DFT results

N5Sc4Zr(010) (Immm, #71) was studied in the study of adsorption in BEEF-vdW (on RPBE's structures), where its σ_BEEF-vdW(ΔE_ads(O)) equals 0.45 eV.

AgLi2S4Sb (I-42m, #121) was studied in r²SCAN, where its calculated bandgap equals 1.77 eV.

Within r2SCAN+rVV10, Th3UC4 (P4/mmm) is found to have a largest local moment of 1.09 μB, a μ_0M of 0.00 T, a magnitude of the spin polarisation P at the Fermi energy of 0.00 % and an E(lowest non-FM order) − E(FM) of -15.2 meV per magnetic atom.

Within r²SCAN, spinel Al2HgS4 is found to have a calculated bandgap of 1.75 eV.

AlCd2LiTe4(103) (I-4, #82) was studied in r²SCAN, where its E_surf equals 0.39 J m-2.

AcGaThN2 (P21/m) was studied in r²SCAN, where its ΔE_f equals -1.16 eV atom⁻¹.

Within r²SCAN, C2GdKO6 (C2/c, #15) is found to have a shear elastic modulus of 18 GPa and a Young's modulus E of 47 GPa.

Measurements on O5Sc2Si (C2/c) find a density of 3.49 g/cm³. O5Sc2Si (Pnnm, #58) was studied in HSEsol, where its calculated smallest valence-to-conduction band separation at the same k-point equals 6.59 eV, its ρ equals 3.09 g/cm3 and its formation energy with respect to competing phases equals 46 meV atom⁻¹.